HSE12s run on MgHf₂Sn (P4/mmm, no. 123) finished: density of states within about 0.2 eV of the Fermi level = 0.605 states/eV per atom, mean Fermi velocity = 5.745 10⁵ m/s